DFT results

rev-vdW-DF2//r²SCAN+rVV10 predicts that Mo(NMe2)4 adsorbed on dried amorphous SiO2, with strained, exposed Si and 1.4 free OH per nm² (undissociated, 0.69 molecules/nm²) (remark: the same calculation in r2SCAN+rVV10 missed its lab check; its spin isn't that in which it was relaxed; not fully relaxed; one small patch, and a learned potential made the glass; the surface is metastable, as it has a lower form; at best metastable, as a reacted form is lower in r2SCAN+rVV10) has an E_ads (negative for stable adsorption) of -1.80 eV.
r²SCAN predicts that an O atom (bonded to 2 Ga and 1 Zn; 3.81 Å from the defect) at an O vacancy (charge 0; the missing O was bonded to 1 In and 3 Zn; nearest metals Zn at 1.6 Å, Zn at 1.8 Å, In at 1.9 Å, Zn at 2.5 Å and Ga at 3.3 Å) in InGaZnO4 (amorphous) (remark: not checked against measurements; a learned potential made the glass; with the core hole its sign may differ) has an initial-state chemical shift of the O 1s binding energy from its mean in the defect-free film of 0.03 eV and an O 1s binding energy shift in the initial-state approximation, relative to the same atom without the defect of -0.01 eV.